## monoclinic SrNi(CN)₄·5H₂O (C2/m)
r2SCAN+rVV10 results
E_hull: 178 meV atom⁻¹
E_coh per atom: 4.51 eV per atom
calculated density: 2.13 g/cm³

## triclinic Bi₁₄CrO₂₄ (P1)
r²SCAN results
calculated lowest direct bandgap including spin-orbit interaction: 2.44 eV

## trigonal CuIrTeO₆ (P3̄1c)
r²SCAN results
calculated density: 7.92 g/cm³

## cubic IrPdZnGa (F4̄3m)
r²SCAN results
ΔEf: -0.49 eV per atom

## triclinic Rb₂ZnCo₃F₁₂ (P1̄)
r2SCAN+U results
effective density of states at the valence band edge at 300 K: 4.3e+20 per cm³
spacing between the uppermost valence band and the next one of like spin: 0.11 eV
absolute energy difference between the majority- and minority-spin VBMs: 0.55 eV

## rhombohedral NaAgPb₂Cl₆ (R3)
r2SCAN+rVV10 results
ΔEf: -1.39 eV per atom

## Li6Mg3Tl (P21/m)
r²SCAN results
unscreened Drude plasma frequency ħω_p: 5.27 eV
lowest of the three principal unscreened plasma energies: 4.73 eV
first (lowest) plasmon energy: 10.05 eV
plasmonic figure of merit −ε′/ε″ at 633 nm: 1.2
total solar absorptance of an opaque surface: 21 %
fraction of daylight transmitted by a 10-nm-thick film: 32 %

## monoclinic BaCaTiO₄ (P2₁/m)
r²SCAN results
Ba 5p PDOS per atom integrated over occupied states: 6.0
mean energy of the filled barium 5p states measured from the valence band edge: -10.38 eV
Ti 3d PDOS per atom integrated over occupied states: 2.2
mean energy of the filled titanium 3d states measured from the valence band edge: -2.00 eV
O 2p PDOS per atom integrated over occupied states: 5.1
mean energy of the filled oxygen 2p states measured from the valence band edge: -1.34 eV